Compound & Symmetry & System & Theory & Density of states within about 0.4 eV of the Fermi level [states/eV per atom] \\
\hline
WIrO$_5$ & Amm2 & Ta$_{\mathrm{W}}$, 1 in every 4 substituted & revPBE & 0.264 \\
A15 Mo3Ga & Pm-3n & Al substituting for Ga, 1 in 8 & DFT (PBE) & 0.463 \\